Compound	Space group	Method	Plasma energy [eV]	Root mean square Fermi speed [×10⁶ m/s]	Coupling weighted logarithmic mean phonon energy [meV]	Coupling weighted root mean square phonon energy [meV]	Lambda times mean square phonon energy [meV²]	Phonon energy below which half of lambda lies [meV]
Nb<sub>10</sub>Si<sub>6</sub>C	P-31m	DFT-r2SCAN	3.4	0.37	23	27	350	21